First-principles data

DFT-LDA predicts that Li₂SbTl (Fm3̄m) (remark: doubtful: the gap is so narrow that the bands may be crossed or inverted) has a calculated band gap Eg of 0.13 eV.
DFT-LDA predicts that C₃HfTi₂ (I4/mmm) has a calculated band gap Eg of 0.00 eV.